Simulation summary

We ran r²SCAN+rVV10 on a free-standing (001) slab of polar orthorhombic (Pca21) ZrO$_2$ with 6 cation layers (1 H$_2$O added per 27 Å² cell on each of the two surfaces, polar c axis, (+) and (−) faces those of the as-cut slab) (remark: not checked against measurements; the film left that phase as it relaxed, and what it became depends on the search) and found that its mean cation Bader charge Q$_B$ in cation layer 1 from the positively polarised surface is 2.66 e, its mean cation Bader charge Q$_B$ in cation layer 2 from the positively polarised surface is 2.67 e, its mean cation Bader charge Q$_B$ in cation layer 3 from the positively polarised surface is 2.68 e, its mean cation Bader charge Q$_B$ in cation layer 4 from the positively polarised surface is 2.68 e, its mean cation Bader charge Q$_B$ in cation layer 5 from the positively polarised surface is 2.68 e and its mean cation Bader charge Q$_B$ in cation layer 6 from the positively polarised surface is 2.65 e.
We ran r²SCAN+rVV10 on a free-standing (211) film of 5 cation layers cut from antipolar orthorhombic (Pbca) Hf0.5Zr0.5O2 (indexed on a 10.0 × 5.2 × 5.1 Å cell, Hf and Zr in alternate planes, bare) (remark: not checked against measurements) and found that its mean cation q$_{Bader}$ (cation layer 1 from the higher-E$_{vac}$ face) is 2.64 e, its mean cation q$_{Bader}$ (cation layer 2 from the higher-E$_{vac}$ face) is 2.67 e, its mean cation q$_{Bader}$ (cation layer 3 from the higher-E$_{vac}$ face) is 2.67 e, its mean cation q$_{Bader}$ (cation layer 4 from the higher-E$_{vac}$ face) is 2.67 e and its mean cation q$_{Bader}$ (cation layer 5 from the higher-E$_{vac}$ face) is 2.64 e.